DFT results

Crystal  Space group  Method  Remark  Result
WMo3O12  No. 1  r²SCAN  doubtful  hole mass (harmonic mean over directions) 3.024 m_e
MgCu2GeTe4  No. 121  MS2  -  hole mass (harmonic mean over directions) 0.141 m_e
BeSrSbH  No. 156  SOGGA11  -  hole mass (harmonic mean over directions) 1.433 m_e; shear modulus (Hill average) 34.94 GPa; Young's modulus (Hill average) 82.31 GPa; elastic constant C11 104.2 GPa; elastic constant C12 20.41 GPa
HgCd4S4Te  No. 119  r²SCAN  doubtful  hole mass (harmonic mean over directions) 0.597 m_e
TiSiC2  No. 160  GLLB-SC  doubtful  hole mass (harmonic mean over directions) 1.421 m_e
Al2PbBr6  R3  rVV10  -  hole mass (harmonic mean over directions) 1.197 m_e; shear modulus (Hill average) 5.72 GPa; Young's modulus (Hill average) 14.88 GPa; elastic constant C11 23.73 GPa; elastic constant C12 8.57 GPa
AlGaSrSe4  No. 125  r²SCAN  -  hole mass (harmonic mean over directions) 0.738 m_e
NbHf2ScO8  No. 82  PBEsol  -  hole mass (harmonic mean over directions) 1.716 m_e; shear modulus (Hill average) 43.50 GPa; Young's modulus (Hill average) 121.2 GPa; elastic constant C11 390.1 GPa; elastic constant C12 143.9 GPa